When Zr$_{2}$TiVS$_{8}$ (space group P-3m1, #164) is calculated with SevenNet-0+D3(BJ) (machine-learned potential), the G$_{H}$ is 22.81 GPa, the Hill Young's modulus E$_{H}$ is 57.60 GPa, the c$_{11}$ is 116.1 GPa, the c$_{12}$ is 29.93 GPa, the c$_{13}$ is 13.86 GPa and the c$_{33}$ is 50.86 GPa. We ran PET-OMat-S (machine-learned potential) on LaYCo2CSi2 (space group Cm) and found that its lowest zone-centre optic mode frequency (negative when imaginary) is 117.8 cm-1. When Ru$_{2}$CoSn (space group F-43m, #216) is calculated with PET-OMat-S (machine-learned potential), the volume per atom is 15.0 A^3/atom. When C$_{10}$H$_{16}$N$_{2}$O$_{3}$S$_{4}$ (space group C2/c, #15) is calculated with r2SCAN+rVV10, the enthalpy of formation is -0.21 eV atom⁻¹. When Mg$_{2}$Pt$_{9}$Au (space group P4/mmm, #123) is calculated with rev-vdW-DF2, the enthalpy of formation is -0.38 eV atom⁻¹. When Ta$_{8}$Cr (space group I4/mmm, #139) is calculated with DFT (PBEsol), the N(E) within ~0.2 eV of E$_{F}$ is 1.235 states/eV per atom. We ran r2SCAN meta-GGA on MgGa2 (space group I4/mmm) and found that its c$_{33}$ is 110.6 GPa, its c$_{44}$ is 1.03 GPa and its Poisson's ratio ν$_{H}$ in the Hill approximation is 0.443. We ran DFT (PBEsol) on U$_{2}$Co$_{3}$Si (space group P6$_{3}$/mmc, #194) and found that its total magnetic moment per atom is 0.04 μB per atom.